DFT results

r2SCAN ΔSCF on r2SCAN+rVV10 geometries run on bare CoSi2(111), ending in a Si-Co-Si trilayer, Cl atom (bonded to Ta; Cl-Ta 2.28 Å; one of 2 alike) of intact adsorbed TaCl5, coverage 0.91 per nm² (remark: its lab check passed, but had no case like this; at best metastable, as a reacted form is lower) finished: core-level Cl 2p3/2 binding energy (from the Fermi level, calibrated to one measured line) = 198.44 eV
PBEsol run on the Al-rich antiphase boundary on (1 0 0) with displacement vector 1/2[1 -1 1] in CsCl-type RhAl (remark: not checked against measurements) finished: antiphase boundary energy (at the chemical potential of elemental Al) = 0.356 J/m²